Simulation summary

Task: estimate the r2SCAN meta-GGA result for Al1 Be1 Si2 Th1 in P3m1.
Answer: E_f -0.27 eV per atom

Q: What does r2SCAN meta-GGA give for SrMgGa in P4/nmm?
A: The E_f is -0.38 eV per atom.

Q: What does r2SCAN meta-GGA give for B2 Cr1 Si1 W4 in I4/mcm?
A: The E_f is -0.33 eV per atom.

Q: What does r2SCAN meta-GGA give for Ga1 Ni2 Si3 in P-4m2?
A: The E_f is -0.38 eV per atom.

Q: What does r²SCAN+rVV10 give for Au1 Li1 Sc2 Sn2 in P-4m2?
A: The E_f is -0.52 eV per atom.

Task: estimate the r2SCAN meta-GGA result for Al1 B4 Mg1 in P6/mmm.
Answer: E_f -0.18 eV per atom

Q: What does r2SCAN meta-GGA give for Li2PtH3 in Immm?
A: The E_f is -0.49 eV per atom.

Q: What does r2SCAN meta-GGA give for B2 Pr1 Ru2 in Fddd?
A: The E_f is -0.57 eV per atom.